DFT results

With HSE, we obtain for CaCu5-type SrCu5 (geometry optimized at the r²SCAN level) a (ρ₀λ)_a, constant mean free path of 14.5 ×10⁻¹⁶ Ω m², a ρλ along the c axis at constant λ of 7.10 ×10⁻¹⁶ Ω m² and a ratio λ/⟨σ⟩ of mean free path to direction-averaged conductivity (constant λ) of 10.8 ×10⁻¹⁶ Ω m².

With GGA-PBEsol, we obtain for hexagonal Li2Ni12P7 in P-6, hexagonal (geometry optimized at the r²SCAN level) a (ρ₀λ)_a, constant mean free path of 25.5 ×10⁻¹⁶ Ω m², a ρλ along the c axis at constant λ of 12.0 ×10⁻¹⁶ Ω m² and a ratio λ/⟨σ⟩ of mean free path to direction-averaged conductivity (constant λ) of 18.5 ×10⁻¹⁶ Ω m².

Calculations on hexagonal RhB in P6_3/mmc, hexagonal (geometry optimized at the r²SCAN level) with r²SCAN yield a (ρ₀λ)_a, constant mean free path of 22.7 ×10⁻¹⁶ Ω m², a ρλ along the c axis at constant λ of 13.2 ×10⁻¹⁶ Ω m² and a ratio λ/⟨σ⟩ of mean free path to direction-averaged conductivity (constant λ) of 18.3 ×10⁻¹⁶ Ω m².

Calculations on orthorhombic KAu4Sn6 in Fddd, orthorhombic (r2SCAN-optimized geometry with lattice parameters a < b < c) with r²SCAN yield a (ρ₀λ)_a, constant mean free path of 22.1 ×10⁻¹⁶ Ω m², a ρ₀λ product along b (constant mean free path approximation) of 19.4 ×10⁻¹⁶ Ω m², a ρλ along the c axis at constant λ of 59.6 ×10⁻¹⁶ Ω m² and a ratio λ/⟨σ⟩ of mean free path to direction-averaged conductivity (constant λ) of 26.4 ×10⁻¹⁶ Ω m².

With r2SCAN + spin-orbit coupling, we obtain for CuAu-type MgIn (geometry optimized at the r²SCAN level) a (ρ₀λ)_a, constant mean free path of 7.91 ×10⁻¹⁶ Ω m², a ρλ along the c axis at constant λ of 8.81 ×10⁻¹⁶ Ω m² and a ratio λ/⟨σ⟩ of mean free path to direction-averaged conductivity (constant λ) of 8.19 ×10⁻¹⁶ Ω m².

With TASK, we obtain for MnP-type IrSi in Pnma, orthorhombic (remark: not checked against measurements; the lattice has imaginary phonons at 295 K in one or more functionals) a (ρ₀λ)_a, constant mean free path of 67.0 ×10⁻¹⁶ Ω m², a ρ₀λ product along b (constant mean free path approximation) of 8.06 ×10⁻¹⁶ Ω m², a ρλ along the c axis at constant λ of 25.5 ×10⁻¹⁶ Ω m² and a direction-averaged ρ₀λ product (constant mean free path approximation) of 16.8 ×10⁻¹⁶ Ω m².

Calculations on tetragonal Nb2OsB2 in P4/mnc, tetragonal (geometry optimized at the r²SCAN level) with r²SCAN yield a (ρ₀λ)_a, constant mean free path of 18.2 ×10⁻¹⁶ Ω m², a ρλ along the c axis at constant λ of 16.4 ×10⁻¹⁶ Ω m² and a ratio λ/⟨σ⟩ of mean free path to direction-averaged conductivity (constant λ) of 17.6 ×10⁻¹⁶ Ω m².

Calculations on Y3Zn11 in Immm (r2SCAN structure, axes a < b < c) with LAK yield a (ρ₀λ)_a, constant mean free path of 11.8 ×10⁻¹⁶ Ω m², a ρ₀λ product along b (constant mean free path approximation) of 21.7 ×10⁻¹⁶ Ω m², a ρλ along the c axis at constant λ of 18.9 ×10⁻¹⁶ Ω m² and a ratio λ/⟨σ⟩ of mean free path to direction-averaged conductivity (constant λ) of 16.3 ×10⁻¹⁶ Ω m².